Computed values

α-Al₂O₃ (No. 167), vacancy–chlorine defect pair (V_O–Cl_O), charge 0, spin 1/2, about C1 symmetry, nucleus: O with 4 Al at 1.85 to 2.05 Å, 2.95 Å from the atom with the most spin by HSE06 hybrid DFT => net p spin on the atom (in its PAW sphere) 0.023 electrons